With BLYP, we obtain for a (110)-oriented surface of MoSi₄Ti₃ (Cmc2₁, no. 36) (film 11.7 angstroms in thickness) (remark: doubtful: it includes the strain energy of another functional's geometry) a surface energy of 1.37 J/m2.
With HSE06, we obtain for Bi substituting for Zr (next to 1 N and 3 O) in Zr8N2O3 (C2/m) (1 in 16) a density of states within about 0.4 eV of the Fermi level of 0.292 states/eV per atom.
With HSE06, we obtain for a (010)-oriented surface of Rh₅RuY₆ (Cmmm, no. 65) (film 7.2 angstroms in thickness) (remark: doubtful: it includes the strain energy of another functional's geometry) a surface energy of 1.46 J/m2.
Calculations on the (100) surface of MgHg2Zn2Te5 (I-4m2) (6.7 Å film) with HSEsol yield a calculated smallest direct gap of 1.651 eV.
Calculations on Au₃Pt (Pmmm, no. 47) with PBEsol yield a calculated band gap of 0.00 eV.
With PBEsol, we obtain for WCuAl (P3112) a formation energy of 0.20 eV/atom.
With r²SCAN, we obtain for a (110)-oriented surface of SnTe₄Zr (Imma, no. 74) (film 11.2 angstroms in thickness) a calculated smallest direct gap of 0.300 eV.
Calculations on a (001)-oriented surface of GeNiZr (Pnma, no. 62) (film 3.6 angstroms in thickness) with r²SCAN yield a mean distance to the nearest neighbour of 2.451 Å, a distance between the film's outermost nuclei of 2.201 Å and a shortest distance between two atoms of 2.289 Å.
With r²SCAN, we obtain for Rh₂W (I4₁/amd, no. 141) a lattice constant a of 3.862 Å, a lattice constant c of 23.00 Å, a density of 15.09 g/cm³, a mean distance to the nearest neighbour of 2.692 Å and a shortest distance between two atoms of 2.691 Å.
With r²SCAN, we obtain for a neutral vacancy on the platinum sublattice (8-fold site) in AlCa₂Ge₄Pt₃ (P4̄m2, no. 115) (cell size N_atoms = 30) a density of states within about 0.4 eV of the Fermi level of 0.376 states/eV per atom.
Calculations on Zr substituting for Ta (6-fold site) in Ta3ZnC2 (P63/mmc) (1 in 24) with r2SCAN+SOC yield a substitution energy of -0.61 eV.
Calculations on a (101̄0)-oriented surface of NiPd₂Te₆ (P3̄1m, no. 162) (film 11.9 angstroms in thickness) with r2SCAN+rVV10 (remark: doubtful) yield a density of states within about 0.2 eV of the Fermi level of 0.486 states/eV per atom.
With r2SCAN+SOC, we obtain for the (100) surface of Nb3Si2 (P4/mbm) (13.4 Å film) a work function of 4.26 eV.
Calculations on AlIrNiZr (F4̄3m, no. 216) with PBEsol+DMFT yield a largest lasting moment of a d shell in the paramagnet of 0.139 μB, a largest instantaneous moment of a d shell of 1.018 μB and a mass enhancement of the quasiparticles of 1.229.
Calculations on a neutral vacancy on the vanadium sublattice in vanadium(III) oxyfluoride (P4₁2₁2, no. 92) (cell size N_atoms = 24) with r²SCAN yield a mean outward shift of the defect site's first shell of neighbours of 0.212 Å and a largest shift of a host atom of 0.379 Å.
Calculations on a copper-for-zinc substitution in CoO₆Sr₃Zn (R3̄c, no. 167) (site fraction 1/4) with HSE06 yield a net spin moment of the cell of 5 μB and a largest spin moment on one atom of 1.099 μB.